DFT results

orthorhombic CaMg3O4 (space group Cmmm) was studied in r2SCAN, where its energy above hull equals 97 meV/atom, its cohesive energy equals 5.26 eV/atom and its density equals 3.51 g/cm³.